compound, symmetry, system, functional, remark, result
clean α-quartz SiO2(0001) closed with siloxane bridges, -, "one impact of a neutral 50 eV Ar atom, incidence along the surface normal, lateral distance 1.66 Å to an O atom at the top and 1.59 Å to an O atom 0.2 Å below the top, slab temperature 0 K", r2SCAN+rVV10 on r2SCAN geometries, "not checked against measurements; a longer run might end differently; one trajectory, not a mean", "lasting energy change of the relaxed slab holding the Ar and whatever left it, at rest, relative to the untouched slab and the free projectile 1.96 eV"
the reaction SiH2Cl2* → SiH2Cl* + Cl* on Si-terminated CoSi2(111) precovered with 3.6 CO per nm², -, 1.12 nm² cell, RPBE//rev-vdW-DF2, -, "reverse activation barrier from the separately adsorbed products 1.16 eV; transition-state energy referenced to the vapor-phase reactant 1.34 eV; ETS(covered) − ETS(clean), both relative to the gas phase 0.15 eV"
"lone W adatom on the Ti-alloyed Al(111) surface, with Ti in 25% of top-layer sites", -, -, transition-state theory on RPBE with r2SCAN+rVV10's prefactor, "not checked against measurements; the added element's arrangement is assumed; the prefactor is assumed, and may be tenfold off", Γex per path for adatom exchange with a surface atom at 25 °C 1.1e-06 s⁻¹; Γex per path for adatom exchange with a surface atom at 100 °C 0.0059 s⁻¹; Γex per path for adatom exchange with a surface atom at 250 °C 110 s⁻¹; Γex per path for adatom exchange with a surface atom at 400 °C 25000 s⁻¹
Ru(acac)2(CO)2* → Ru(acac)(CO)2* + acac* on Ru(0001) with 3.8 NH nm⁻² preadsorbed, -, "1.59 nm² cell, acac: acetylacetonate", harmonic transition-state theory on RPBE//rev-vdW-DF2, "any barrier to entering the layer is left out; DFT didn't follow the whole path; may be too fast, as any rise to the separated fragments isn't counted", "log10 of the probability of reaction per impinging gas molecule at 300 °C, provided the layer does not block it -25.0"
monoclinic hafnium dioxide, #14, "complex formed by a C atom occupying an O lattice site and a Sc atom occupying a Hf lattice site, charge +2, spin 1/2, on the O site with 3 Hf at a mean 2.08 Å, about C1 symmetry, nucleus: O with 1 C at 1.42 Å and 3 Hf at 2.20 to 2.56 Å, 1.42 Å from the atom with the most spin", r2SCAN on HSE06 geometries, in a test radical the isotropic part was over 25% off the all-electron value, isotropic ¹⁷O HFCC -17.7 MHz; ¹⁷O dipolar hyperfine coupling T (A∥ = a_iso + 2T) -13.0 MHz
titanium(III) nitride (TiN), #225, "(335)-oriented surface, bulk-terminated steps on Ti-terminated (111) terraces, most stable edge termination in PBEsol at chemical potentials midway between the elemental limits, lowest-coordinated atom N (CN = 3), N excess of 1.3 per step period versus bulk plus terraces", GGA-PBEsol, not checked against measurements, surface energy per unit area (chemical potentials midway between the pure elements' limits) 3.42 J m-2
2H-molybdenum(IV) selenide, #194, Bi atom occupying a Mo lattice site, DD-RSH-CAM, not converged with the cell's size; this method missed its lab check on levels, zero-phonon energy for electron capture at a centre of charge 0 0.88 eV; Franck–Condon shift for electron capture at charge 0 0.03 eV; PL band maximum ħω_max for radiative capture of a CBM electron in charge state 0 0.85 eV; emission linewidth at 300 K for electron capture by the 0 charge state 0.09 eV
additional rhodium atom in the amorphous As2Se3 matrix, -, "+3 charge state, Fermi level at the middle of the gap, averaged over supercells using the most stable site in each", HSE06 on r2SCAN geometries, not checked against measurements; a learned potential made the glass; the guest binds to a flaw of the glass in some cells, solution energy relative to a free Rh atom -3.89 eV
aqueous [In(C3H2O4)3]³⁻, -, "octahedral, singlet, ligand bound by 6 carboxyl O; ligand, in any protonation state: malonate", ωB97M-V/SMD//B3LYP-D4 with no outer waters, -, highest occupied molecular orbital (HOMO) energy -9.778 eV; lowest unoccupied MO energy (orbital may be spatially diffuse) 0.692 eV; continuum solvation free energy ΔG_solv -1357.9 kJ mol⁻¹; molecular dipole moment referenced to the center of mass 4.73 D
[Mo(HPO4)(H2O)5]+ in aqueous media, -, "octahedral, quartet, ligand bound by 1 phosphoryl O, protonated at phosphoryl O; ligand, in any protonation state: phosphate", B3LYP-D4/C-PCM with no outer waters, -, largest harmonic vibrational wave number ν̃ 3798 cm-1
"amorphous multicomponent oxide with In, Ga and Zn cations in a mole ratio of 2:3:1", -, "Zn atom (bonded to 4 O; 3.92 Å from the defect) at an O vacancy (charge 0; the missing O was bonded to 2 In, 1 Ga and 1 Zn; nearest metals Zn at 1.4 Å, In at 1.8 Å, In at 2.3 Å, Ga at 2.7 Å and Ga at 3.8 Å)", r2SCAN meta-GGA, such values missed their lab check; a learned potential made the glass, nuclear quadrupole coupling constant C_Q of ⁶⁷Zn 15.1 MHz; EFG asymmetry parameter η 0.79
pristine β-Ga2O3(010), -, "Hf atom (bonded to 3 N and C, and to 2 O of the surface) of intact adsorbed HfCp(NMe2)3, adsorbate coverage of 0.73 per nm²", HSE06 ΔSCF on r2SCAN+rVV10 geometries, "not checked against measurements; the surface is metastable, as it has a lower form; partly dissociated, with a bond stretched by over 18%; a bond of the surface opens; less sure for a transition metal in a compound", binding-energy shift of the Hf 4f7/2 photoemission line relative to the Hf site bonded to 3 N and 5 C in the gas-phase HfCp(NMe2)3 precursor 2.14 eV
clean Si(100) p(2×2) with buckled dimers, -, "reaction Sn(NMe2)4 → Sn(NMe2)3* + NMe2* (dissociative adsorption), slab area 1.18 nm² per cell", rev-vdW-DF2//r2SCAN+rVV10, not checked against measurements, reactant adsorption energy (negative if bound) -1.69 eV; energy change on forming the product from the separated reactants -4.92 eV; ΔEr (separated reactants → product) at the best site found -5.29 eV
In2O3 in the amorphous phase, -, "In atom (neighbours O at 2.12, 2.12, 2.14, 2.17, 2.27 and 2.33 Å; nearest metal In at 3.10 Å), pristine, quenched model 5", r2SCAN meta-GGA, not checked against measurements; a learned potential made the glass, In 1s BE shift (initial state only) vs. mean In BE of the defect-free film -0.13 eV
"Ga(CH3)3 + (CH3)3CNH2 → Ga((CH3)3CNH)(CH3)2 + CH4 (protonolysis, gas phase)", -, -, ωB97X-D3(BJ), -, "singlet TS entropy relative to isolated reactants (T = 298 K, p = 1 bar) -180.3 J/(mol K); ZPE contribution to ΔH‡ relative to the separated reactants on the singlet surface -5.2 kJ mol⁻¹"
non-crystalline InGaZnO4 carrying 6.9 OH per nm² of surface, -, "O atom (in C6H14O2Ti; bonded to C and Ti; one of 2 alike) of the adsorbed product of the step O-H* + O-Ti(OiPr)3* → (O)2Ti(OiPr)2* + iPrOH (earlier: Ti(OiPr)4 binds at O-H and loses OiPr as iPrOH), adsorbate coverage of 0.86 per nm²", r2SCAN ΔSCF on r2SCAN+rVV10 geometries, "its lab check passed, but had no case like this; one small patch, and a learned potential made the glass; the surface is metastable, as it has a lower form; the product may have lower forms", "O 1s binding energy (referenced to the vacuum level of the adsorbate-free surface, calibrated to one measured line) 535.80 eV; EB(O 1s) − EB(substrate O 1s) 1.25 eV; ΔBE_initial(O 1s) vs. substrate peak 0.33 eV; final-state relaxation term in BE(O 1s) − BE(substrate O 1s) 0.92 eV"
CH3C(CH3)C(CH3)CH3 adsorbed on RuAl(110) exposing both Al and Ru atoms, -, -, optB88-vdW//rev-vdW-DF2, the same calculation in rev-vdW-DF2 missed its lab check, adsorption energy ΔE_ads (exothermic negative) -1.16 eV; formation energy w.r.t. CH4(g) + H2(g) 3.31 eV
the gas-phase reaction Hf(CH3O)(MeCp)2(CH3) + SiH(NH2)3 → HfH(CH3O)(MeCp)(CH3) + Si(NH2)3(cyclo[C(CH3)CHCHCHCH]), -, second reactant: a molecular model of a hydride on nitride; surface modeled: silicon nitride, r2SCAN-D4//ωB97X-D3(BJ), not checked against measurements, 298 K reaction enthalpy 158.0 kJ mol⁻¹
acid-mediated hydrolysis of the silicon–chlorine bond by aqueous H3O⁺ on a halogen-etched silicon surface modeled as a Si(SiH3)3–Cl cluster, -, "with 1 more explicit water and 1 M etchant, direct path bypassing any adduct", r2SCAN-D4/SMD//B3LYP-D4, "this method missed its lab check; a structure keeps a stray imaginary mode; with so few waters the separated reactants lie too high, so the etchant seems too reactive", ΔGPC relative to isolated reactants (T = 25 °C) 80.6 kJ mol⁻¹
Ta(110) with 4.9 Cl/nm² on the terrace, -, "etch step *TaCl2 + *Cl → TaCl3(g) (the Ta is an adatom, and takes Cl from the terrace), 1.23 nm^2 surface supercell", rev-vdW-DF2//r2SCAN+rVV10, not checked against measurements, "ΔE_rxn (to separated products) 4.85 eV; ΔE_reaction (product adsorbed, most stable form found) 0.33 eV; E_des (from the most stable adsorbed form found) 4.52 eV"
"acetic acid adsorbed on chlorinated α-Al2O3(0001), with 5.1 terminal Cl and 5.1 bridging OH per nm²", -, "not dissociated, surface concentration 0.73E14 cm-2", rev-vdW-DF2//r2SCAN+rVV10, not checked against measurements, adsorbate binding energy Eb (more negative = stronger binding) -1.01 eV
Ni2Si, Pnma, "dissolved Be, rich limits set by the pure elements or spontaneous vacancies, ignoring other compounds", optB86b-vdW on r2SCAN geometries, not checked against measurements, "activation energy for interstitial diffusion at equilibrium under Ni-rich conditions, referenced to the most stable site 3.89 eV; activation energy for interstitial diffusion at equilibrium under Si-rich conditions, referenced to the most stable site 2.59 eV"
"amorphous multicomponent oxide with In, Ga and Zn cations in a mole ratio of 3:1:1", -, "O atom (bonded to 2 In and 2 Zn at 1.94 to 2.12 Å), pristine, quenched model 8", HSE06 on r2SCAN geometries, such values missed their lab check; a learned potential made the glass, NQCC C_Q for ¹⁷O -2.34 MHz
amorphous ternary oxide containing indium and zinc in a mole ratio of 1 to 1, -, "O atom (bonded to 2 In and 2 Zn; 3.38 Å from the defect) at an O vacancy with one H 2.3 Å away (charge -1; as H on metal; the missing O was bonded to 1 In and 3 Zn; the metals nearest to the vacant site are In at 1.5 Å, Zn at 1.7 Å, Zn at 1.9 Å, Zn at 2.4 Å and Zn at 3.4 Å)", r2SCAN meta-GGA, "not checked against measurements; a learned potential made the glass; it may ionize in a larger cell; metals trap two of the electrons, and in HSE06 such forms are almost never as stable as charge +1; without the cell's charged background, about 0.2 eV higher per unit of positive charge; with the core hole its sign may differ", "O 1s BE shift (initial state only) vs. mean O BE of the defect-free film 0.07 eV; O 1s BE shift (initial state only, same atom, defective minus pristine) 0.05 eV"